Calculated properties

| compound | case | theory | remark | lg of the substrate-to-substrate uptake rate ratio, Mo(110) divided by Ta2O5, T = 250 °C |
|---|---|---|---|---|
| bare Mo(110) versus amorphous Ta2O5 with 4.7 OH per nm² | initial uptake of MoO2Cl2 after the inhibitor butylphosphonic acid (100 Pa; a layer with a one-molecule gap in each cell wherever it stays), precursor at 10 Pa | transition-state theory on rev-vdW-DF2//r²SCAN+rVV10 (no better than guessing on published processes) | this method missed its lab check on sticking probabilities; first steps on ideal surfaces, not a film's selectivity; one patch of a glass that a learned potential made; the slab has a lower form; this approach missed its lab check on selectivity | -0.3 |